{"formula": "hexagonal HfRh₆Ge₃P", "sg": "P-6m2, #187", "case": "neutral Rh vacancy (11-fold site), supercell of 33 atoms", "xc": "r2SCAN meta-GGA", "DOS near E_F (about ±0.4 eV) [states/eV per atom]": 0.423}
{"formula": "trigonal tungsten molybdenum vanadium sulfide (WMo₂VS₈)", "sg": "P3m1, #156", "case": "As dopant on a S site (site 4 of 8), 1 out of 24", "xc": "rVV10", "DOS near E_F (about ±0.4 eV) [states/eV per atom]": 0.213, "near-E_F spin polarization [%]": 9.79, "total magnetization of the cell [μB]": 2.427, "max. atomic spin moment m_s [μB]": 0.710}
{"formula": "orthorhombic Ca-Zn compound Ca₅Zn₃", "sg": "Fmmm, #69", "case": "Ni dopant on a Zn site (8-fold site), 1 out of 12", "xc": "PET-OMat-S (machine-learned potential)", "substitution energy E_sub [eV]": 0.6}
{"formula": "monoclinic cadmium magnesium zinc telluride (CdMgZn₄Te₆)", "sg": "Cm, #8", "xc": "r2SCAN meta-GGA", "density ρ [g/cm3]": 5.285, "average nearest-neighbor distance [Å]": 2.674, "unit-cell edge length a [Å]": 22.92, "b [Å]": 4.394, "c-axis lattice parameter [Å]": 7.262, "conventional unit cell angle β [degrees]": 90.05}
{"formula": "trigonal Fe-Co-Ni compound FeCo₃Ni₈", "sg": "P-31m, #162", "xc": "HSE06 hybrid DFT", "remark": "doubtful: the cell isn't fully relaxed", "volume per atom [Å^3/atom]": 11}
{"formula": "Ag2Sn2SiGeSe8", "sg": "C2", "xc": "r2SCAN meta-GGA", "ΔH_f [eV atom⁻¹]": -0.3}
{"formula": "WMo3C4", "sg": "Pmn21", "xc": "DFT (PBEsol)", "DOS near E_F (about ±0.4 eV) [states/eV per atom]": 0.210}
{"formula": "rhombohedral ordered Ca₂NCl₀.₅I₀.₅", "sg": "R-3m, #166", "xc": "DFT-LDA", "average electron effective mass [m0]": 0.62}